r2SCAN+rVV10 gives triclinic C₁₆H₁₀CuN₁₂ [P-1] a n(H 1s) per atom summed over filled states of 0.6 and a H 1s-band center vs. VBM (occupied states) of -6.15 eV. r2SCAN meta-GGA predicts that tetragonal Zr₄Sc [I4/m] has an average Bader volume of Sc of 13.7 Å3 and an average Bader volume of Zr of 25.8 Å3. r2SCAN+rVV10 shifted to the HSE06 gap gives SbSe2 [C2/m] a long-wavelength limit of the optical refractive index n_∞ of 3.77, an electronic dielectric constant of 14.2, an index of refraction at 589 nm of 4.85, a long-wavelength birefringence of 0.795, a birefringence at 589 nm of 1.770 and a photon energy hν at the 1 per micron onset of direct absorption of 1.30 eV. r2SCAN meta-GGA predicts that rhombohedral ZnCu₂Si [R-3m] has an optical reflectivity R at 450 nm of 71 %, an optical reflectivity R at 550 nm of 72 %, an optical reflectivity R at 633 nm of 74 % and an optical reflectivity R at 650 nm of 74 %. r2SCAN meta-GGA predicts that orthorhombic AgSc₃O [Cmcm] has an electron population outside the atomic regions per formula unit of 0.20. r2SCAN meta-GGA gives tetragonal Cr₂MoV [P4/mmm] an absorptive part of the interband relative permittivity at 3 eV of 29 and an absorptive part of the interband relative permittivity at 5 eV of 13. r2SCAN+U gives rhombohedral SnCrNi₂O₆ [R3] (remark: metallic, and in good metals electrons carry most of the heat) a B/G of 2.26, a longitudinal wave velocity of 7.25 km s⁻¹, a transverse speed of sound of 3.83 km s⁻¹, a Debye sound velocity v_D of 4.28 km s⁻¹, a Debye characteristic temperature of 586 K and a glass limit of κ_lat of 1.8 W/(m·K). r2SCAN meta-GGA predicts that cubic lithium hexahydridoplatinate(IV) [Fm-3m] has a ∂E_g/∂p of -84.1 meV/GPa, a computed band gap volume deformation potential of 2.79 eV, a computed derivative of the smallest direct gap with respect to ln V of -0.02 eV and a K of 33.2 GPa.